Q: What does rev-vdW-DF2 give for Cd3Sn3BiAs2Sb3 in Cm?
A: The V/N is 34.6 Å³ per atom.

Task: estimate the DFT-PBEsol result for ZrLuPSe in R3m.
Answer: bulk modulus B0 108 GPa

Task: estimate the DFT-PBEsol result for RhIrSr in Imma.
Answer: formation energy -0.23 eV atom⁻¹

Q: What does HSE06+D3(BJ) give for TiZrSe2Te2 in P3m1 (-0.5% [11-20] uniaxial strain)?
A: The density of states within about 0.2 eV of the Fermi energy is 0.211 states/eV per atom, the energy difference ΔE with respect to the unstrained lattice is 0.191 meV/atom and the tension-positive uniaxial stress is -0.496 GPa.